We ran r2SCAN+rVV10//rev-vdW-DF2 on the elementary step AlH(N(CH₃)₃)* → Al(N(CH₃)₃)* + H* over Ni(111) (remark: the same calculation in rev-vdW-DF2 missed its lab check) and found that its activation energy from the adsorbed reactant is 0.03 eV.
We ran r2SCAN on interstitial F in non-crystalline In-Zn oxide of metal ratio In:Zn = 1:1 (site of a threefold-coordinated fluoride anion at charge -1, F bound to Zn at 2.10 and 2.11 Å and In at 2.29 Å, E_F at the bottom of the conduction band, ½F₂ reference) (remark: a learned potential made the glass; not checked against measurements; one site in one model) and found that its formation energy in charge state -1 is -2.54 eV.
We ran ωB97M-V/C-PCM//B3LYP-D4 on the rupture by HF in an aqueous medium of the silicon-silicon bond in the Si(GeH₃)(SiH₃)(OH)-SiH₃ cluster used to model SiGe (extra explicit waters: 3, etchant: 1 M, mechanism: associative) (remark: this method missed its lab check; the change with temperature is unreliable) and found that its log10 of the Eyring rate constant per bond (s⁻¹) at 80 °C and 1 M etchant is -4.1.
We ran rev-vdW-DF2 on Al(acac)(CH3)2 adsorbed on Al-terminated RuAl(100) (acac: acetylacetonate) and found that its zero-point energy change on adsorption (ΔZPE) is -0.02 eV, its q_ads (Bader) is -1.83 e, its adsorption-induced work function change at a coverage of one adsorbate per 1.61 nm² is 0.15 eV and its highest-frequency harmonic mode of the adsorbate is 3050 cm^-1.
When the reaction O-H* + HfCl4 → O-HfCl3* + HCl at a full inhibitor layer of bis(dimethylamino)dimethylsilane (bound by SiMe2(NMe2)2 + H* → SiC4H12N* + C2H7N; 0.7 per nm²) on methylated amorphous SiO2 (a model of SiOCH), with 2.8 Si-CH3 and 1.4 OH per nm² (1.45 nm² cell) is calculated with r2SCAN+rVV10 (remark: one patch of a glass that a learned potential made; the slab may have a lower form), the H–Cl distance between the reacting atoms in the transition state is 1.43 Å, the Hf–O distance between the reacting atoms in the transition state is 2.02 Å, the O–H distance between the reacting atoms in the transition state is 1.40 Å and the Hf–Cl distance between the reacting atoms in the transition state is 2.78 Å.
When the W_Hf defect in monoclinic ordered Hf₀.₅Zr₀.₅O₂ in Pc (N↑ − N↓ equivalent to 2 μB at q = -2 and 1 μB at q = -3) is calculated with DD-r2SCAN (remark: one charge is never the lowest (negative U); the host also self-traps holes; such values missed their lab check), the vertical optical emission energy, defect to valence band, charge -3 before capture is 4.17 eV.
When the gas-phase dissociative ionization e⁻ + CH2=NH → H2CN⁺ (rearranged) + H + 2 e⁻ (parent molecule: methanimine) is calculated with PBE0-D3(BJ)//ωB97X-D3(BJ), the 0 K thermochemical limit for the reaction is 11.17 eV.
We ran harmonic transition-state theory on rev-vdW-DF2 on IrH(PF₃)₄* dissociation into IrH(PF₃)₃* and PF₃* on the Al/Ir-terminated IrAl(110) surface (remark: this method missed its lab check on barriers; a lower path, on which other bonds change too, may exist) and found that its log10(k_f/s⁻¹) at 200 °C is 3.1, its log10(k_f/s⁻¹) at 300 °C is 4.6, its log10(k_f/s⁻¹) at 400 °C is 5.7, its log10 k_b (s⁻¹ per site, unit coverages) at 300 °C is -23.4 and its base-10 logarithm of the reactive sticking coefficient at 300 °C is -8.5.
When tetragonal Al₃Ta in I4/mmm (TiAl3-type (D0_22), 0.2 at.% Ta-rich) is calculated with r2SCAN + transition-state theory with r2SCAN vibrations (remark: this method missed its lab check on diffusion in compounds; a lower path may exist), the activation energy for net-transport (non-tracer) diffusion of whole formula units in the basal plane at 300 °C is 2.56 eV, the log10 of the mass-transport (not tracer) diffusion coefficient of whole formula units in cm²/s at 100 °C in the basal plane is -38.5, the log10 of the mass-transport (not tracer) diffusion coefficient of whole formula units in cm²/s at 300 °C in the basal plane is -26.4, the log10 of the mass-transport (not tracer) diffusion coefficient of whole formula units in cm²/s at 400 °C in the basal plane is -23.1, the pre-exponential factor of the net-transport (non-tracer) diffusion coefficient of whole formula units in the basal plane is 0.0001 cm²/s and the activation volume of the effective mass-transport diffusion coefficient of complete formula units, non-tracer, ⊥ c is 0.82 atomic volumes.
We ran r2SCAN on the Ta_Si defect in β-Si₃N₄ (N↑ − N↓ equivalent to 0 μB at q = -1 and 1 μB at q = -2) (remark: the spin is unsure; such values missed their lab check) and found that its full width at half maximum of the emission band at 0 K for hole capture at charge -2 is 0.50 eV.
We ran RPBE//rev-vdW-DF2 on Al–Cl scission in adsorbed Al(N(CH₃)₂)2Cl yielding surface-bound Al(N(CH₃)₂)2 and Cl fragments on Al/Co-terminated CoAl(110) (remark: this method puts whole depositions too far uphill) and found that its energy change of the surface reaction, each species adsorbed on its own is 0.10 eV.
When a metal with a share of the trapped electrons at interstitial H (charge -1; with two electrons trapped on metals) in amorphous multicomponent oxide with In, Ga and Zn cations in a mole ratio of 3:1:1 is calculated with LAK ΔSCF on r2SCAN geometries (remark: not checked against measurements; a learned potential made the glass; most sites may ionize in a larger cell; some sites include a lasting rearrangement of the glass; most sites are probably less stable than at charge +1), the Ga 2p binding energy shift scatter (1σ, 5 sites where the selected atom is Ga) is 0.26 eV.
When the gas-phase reaction TeH → Te + H is calculated with CCSD(T)//PBE0-D3(BJ) (remark: spin-orbit coupling is treated only roughly), the bond dissociation enthalpy (BDE) at 298 K is 272.6 kJ/mol.
We ran r2SCAN on an O atom (bonded to 3 Ga; 3.63 Å from the defect) at an O vacancy (charge 0; the missing O was bonded to 3 Ga; nearest metals Ga at 1.5 Å, Ga at 1.9 Å, Ga at 2.5 Å, Ga at 3.1 Å and Ga at 3.5 Å) in non-crystalline Ga-Zn oxide of metal composition Ga:Zn = 5:1 (remark: such values missed their lab check; a learned potential made the glass) and found that its C_Q (e²qQ/h) of ¹⁷O is 5.20 MHz and its asymmetry parameter η of the electric field gradient tensor is 0.39.
We ran r2SCAN on tetragonal (P42/nmc) Hf0.5Zr0.5O2 with Ge on 6.25% of the cation sites (clamped to the polar phase's (001) plane at -3% biaxial strain, in its own lowest orientation, one quasi-random Hf15Zr15Ge2O64 cell) (remark: not checked against measurements; the tetragonal cell is distorted, and is tetragonal only on average) and found that its calculated VBM–CBM gap (counting any defect levels) is 4.72 eV.
When gaseous Mo(C4H6)(CO) (name: (butadiene)(carbonyl)molybdenum) is calculated with ωB97M-V//ωB97X-D3(BJ) (remark: not checked against measurements), the vertical ionization energy is 6.83 eV and the vertical electron affinity EA_v is 0.63 eV.
When H loss from SiH₃N(C(CH₃)(NCH₃))(CH₃)* to give SiH₂N(C(CH₃)(NCH₃))(CH₃)* + H* on the Ru(0001) facet is calculated with rev-vdW-DF2 (remark: this method missed its lab check; it probably has a faster way to split; no saddle, as the path falls straight to the products; a reactant or product has no intact minimum), the energy of the highest point on the proposed path relative to the gas-phase reactant is -3.40 eV.
When wurtzite AlN with 16.7% Ca and 16.7% Zr on the cation sublattice (cell and ions relaxed to zero stress, single Al₃₂Ca₈Zr₈N₄₈ SQS cell) is calculated with LDA, the longitudinal wave velocity along the c axis at constant electric displacement is 8.02 km/s.
We ran r2SCAN on the Σ5 (210)[001] symmetric tilt grain boundary in fcc Cu (pulled along its normal at 0 K with the lateral lattice held, 30-site bicrystal 3.6 Å across at its narrowest with boundaries 12 Å apart, 520 eV cutoff, strain counted from the clean bicrystal's length) and found that its distance between the Cu-Cu neighbours that the load stretches most (at the highest stress) is 3.30 Å, its radius of the largest void, to the nearest nucleus (at the highest stress) is 2.3 Å and its largest lateral slip between neighbouring atoms (at the highest stress) is 0.1 Å.
When one Ar atom in amorphous Al2O3 is calculated with PBE0-D3(BJ) on r2SCAN+rVV10 geometries (remark: not checked against measurements; a learned potential made the glass; in some cells the gas only turns or shifts at the saddle, or a lower path may be missing, or counted from a lower form of the glass), the median migration energy E_m of 5 model cells (deepest site to the peak of the lowest-barrier path across the glass) is 3.79 eV.
When the reaction SnCl4 → SnCl3* + Cl* (opening one of the surface's Si-Si bonds) on Si(100)-(2×1), with one Cl on each dimer atom (1.18 nm² cell) is calculated with rev-vdW-DF2//r2SCAN+rVV10 (remark: not checked against measurements), the E(adsorbed products) − E(separated reactants) is 1.18 eV.
We ran CCSD(T)//PBE0-D3(BJ) on the gas-phase reaction [RhCl(CO)2]2 → 2 RhCl(CO)2 (remark: not checked against measurements) and found that its dissociation enthalpy at 298 K is 252.6 kJ/mol.
When the reaction CH3* + H* → CH4(g) (recombinative desorption) at two neighbouring rebonded atoms at a step's foot (Ge-CH3 and Ge-H) on otherwise H-terminated Si(001)-(2×1) with rebonded SB steps (surface cell area 4.73 nm²) is calculated with HSE06-D3(BJ)//r2SCAN+rVV10 (remark: r2SCAN+rVV10 missed its lab check on barriers; a state with two lone dangling bonds may have a lower, spin-polarized form), the ΔE‡ is 2.52 eV and the ΔE‡_rev (adsorbed products) is 1.31 eV.
We ran rev-vdW-DF2 on the reaction CH2CH(C)O* → CH2CHO* + C* on Mo(321) (remark: this method missed its lab check) and found that its activation energy from the adsorbed reactant is 0.57 eV.